Compound	Case	Method	Remark	Nuclear quadrupole coupling constant C_Q of ⁷¹Ga [MHz]
a-Ga-Zn-O (cation ratio Ga:Zn = 5:1)	Ga atom (bonded to 4 O at 1.84 to 1.88 Å) (the higher in coupling of 2 such), defect-free, melt-quenched sample 3	LAK on r2SCAN geometries	such values missed their lab check; a learned potential made the glass	24.5
a-In-Ga-O (cation ratio In:Ga = 1:5)	Ga atom (bonded to 5 O; 2.40 Å from the defect) at an O vacancy holding two H (charge +2; as one H on metal and a hydroxyl; the missing O was bonded to 3 Ga; nearest metals Ga at 1.9 Å, Ga at 1.9 Å, Ga at 3.1 Å, Ga at 3.8 Å and Ga at 3.9 Å)	HSE06 on r2SCAN geometries	such values missed their lab check; a learned potential made the glass	-20.6